First-principles data

ordered In0.25Ga0.375Al0.375Sb (P1, #1), neutral Ga-on-In antisite (Ga_In) (site 1 of 2), 32 atoms per supercell, pure elements as reference by PET-MAD-S 1.6+D3(BJ) (machine-learned potential) → E_form -0.05 eV
MgScRhPt (F-43m), neutral Pt vacancy, 32-atom cell, from the pure elements by HSE06 (remark: doubtful: it includes the strain energy of another functional's geometry) → E_form 2.80 eV